formula  symmetry  case  theory  remark  result
Cu2GeS3 (copper germanium sulfide)  #44  Ag substitutional on Ge  the study of a defect in HSE06 (with r2SCAN's lattice and size correction)  -  defect's deepest level by HSE06, from the nearer band edge 0.33 eV
Bi2Te3 (bismuth telluride)  #166  Br substitutional on Te  a hydrogen-like model (on r2SCAN+rVV10's band mass)  a hydrogen-like estimate  defect's deepest level by HSE06, from the nearer band edge 0.00 eV; Br's donor level below the conduction-band bottom, by HSE06 0.00 eV
Zn3Se2S  #9  Br substitutional on Se  a hydrogen-like model (on r2SCAN's band mass)  a hydrogen-like estimate  defect's deepest level by HSE06, from the nearer band edge 0.03 eV; Br's donor level below the conduction-band bottom, by HSE06 0.03 eV
4H-Ge  P63/mmc  P on Ge's site  a hydrogen-like model (on r2SCAN's band mass)  a hydrogen-like estimate  defect's deepest level by HSE06, from the nearer band edge 0.01 eV; P's donor level below the conduction-band bottom, by HSE06 0.01 eV
CdIn2GeN4  #121  Cr substitutional on Cd  the study of a defect in HSE06 (with r2SCAN's lattice and size correction)  -  defect's deepest level by HSE06, from the nearer band edge 0.57 eV
Ca10AlTi8TaSi10O50  #2  Zr substitutional on Al  the study of a defect in HSE06 (with r2SCAN's lattice and size correction)  -  defect's deepest level by HSE06, from the nearer band edge 0.50 eV; Zr's donor level below the conduction-band bottom, by HSE06 0.50 eV
ordered In0.5Ga0.5N  #122  vanadium substitutional on In  the study of a defect in HSE06 (with r2SCAN's lattice and size correction)  -  defect's deepest level by HSE06, from the nearer band edge 0.65 eV
8H-silicon carbide  -  Nb substitutional on Si  the study of a defect in HSE06 (with r2SCAN's lattice and size correction)  -  defect's deepest level by HSE06, from the nearer band edge 0.50 eV; Nb's donor level below the conduction-band bottom, by HSE06 0.50 eV
Lu2TiO5  #63  Zr in an interstitial position  the study of a defect in HSE06 (with r2SCAN's lattice and size correction)  -  defect's deepest level by HSE06, from the nearer band edge 1.36 eV
Ag2HgSiSe3S  #8  Fe in an interstitial position  the study of a defect in HSE06 (with r2SCAN+rVV10's lattice and size correction)  -  defect's deepest level by HSE06, from the nearer band edge 0.40 eV
Ga2MoO6  #136  H in an interstitial position  the study of a defect in HSE06 (with r2SCAN's lattice and size correction)  -  defect's deepest level by HSE06, from the nearer band edge 0.19 eV; interstitial hydrogen's donor level below the conduction-band bottom, by HSE06 0.19 eV; formation energy of interstitial H⁺ at the valence-band top, from H2 gas, by HSE06 -2.34 eV
ceria (CeO2)  #225  Si in an interstitial position  the study of a defect in HSE06 (with r2SCAN's lattice and size correction)  -  defect's deepest level by HSE06, from the nearer band edge 0.70 eV
Cd2ZnTe2Se  #36  Cl substitutional on Te  a hydrogen-like model (on r2SCAN's band mass)  a hydrogen-like estimate  defect's deepest level by HSE06, from the nearer band edge 0.01 eV; Cl's donor level below the conduction-band bottom, by HSE06 0.01 eV
ordered Bi2Te1.5Se1.5  #160  Cl substitutional on Se  a hydrogen-like model (on r2SCAN+rVV10's band mass)  a hydrogen-like estimate  defect's deepest level by HSE06, from the nearer band edge 0.00 eV; Cl's donor level below the conduction-band bottom, by HSE06 0.00 eV
CdO  Fm-3m  interstitial As  a hydrogen-like model (on r2SCAN's band mass)  a hydrogen-like estimate  defect's deepest level by HSE06, from the nearer band edge 0.17 eV
InSiTe3  #162  Na substitutional on In  the study of a defect in HSE06 (with r2SCAN+rVV10's lattice and size correction)  -  defect's deepest level by HSE06, from the nearer band edge 0.33 eV
CdInPS  #160  Se substitutional on P  a hydrogen-like model (on r2SCAN+rVV10's band mass)  a hydrogen-like estimate  defect's deepest level by HSE06, from the nearer band edge 0.01 eV; Se's donor level below the conduction-band bottom, by HSE06 0.01 eV
NaNb3O8 (sodium triniobate)  #11  W substitutional on Nb  the study of a defect in HSE06 (on r2SCAN's structures)  -  defect's deepest level by HSE06, from the nearer band edge 0.71 eV; dopant donor level below the conduction-band bottom, by HSE06 0.71 eV
SrNb2O6  P21/c  interstitial H  the study of a defect in HSE06 (with r2SCAN's lattice and size correction)  -  defect's deepest level by HSE06, from the nearer band edge 0.46 eV; interstitial hydrogen's donor level below the conduction-band bottom, by HSE06 0.46 eV; formation energy of interstitial H⁺ at the valence-band top, from H2 gas, by HSE06 -3.02 eV
ZnSnSbAs  Cc  Se on As's site  a hydrogen-like model (on r2SCAN+rVV10's band mass)  a hydrogen-like estimate  defect's deepest level by HSE06, from the nearer band edge 0.00 eV; Se's donor level below the conduction-band bottom, by HSE06 0.00 eV
Mg3ZnO4  Pm-3m  P on Mg's site  the study of a defect in HSE06 (with r2SCAN's lattice and size correction)  -  defect's deepest level by HSE06, from the nearer band edge 1.66 eV
CdAlSbSe  #160  Cl substitutional on Se  a hydrogen-like model (on r2SCAN's band mass)  a hydrogen-like estimate  defect's deepest level by HSE06, from the nearer band edge 0.02 eV; Cl's donor level below the conduction-band bottom, by HSE06 0.02 eV